arsenic(III) chloride (AsCl<sub>3</sub>) in No. 148 / rev-vdW-DF2 (remark: without LO-TO splitting) / maximum zone-center phonon frequency (no LO-TO splitting) 366 cm^-1
CrN<sub>5</sub>Nb<sub>3</sub>Zr in No. 44 / SevenNet-l3i5 (machine-learned potential) (remark: without LO-TO splitting) / maximum zone-center phonon frequency (no LO-TO splitting) 563 cm^-1